Calculated properties

* BaCaAu4Sn2 (R-3m): r²SCAN E_form -0.58 eV/atom